First-principles data

crystal & system & theory & monoclinic β angle [deg] & volume/cation [Å³] \\
\hline
monoclinic (P21/c) HfO2 with Pr on 18.8% of the cation sites and compensating vacancies on 4.69% of the O sites & stress-free, one quasi-random Hf26Pr6O61 cell & r2SCAN+rVV10 & 97.4 & 35.97 \\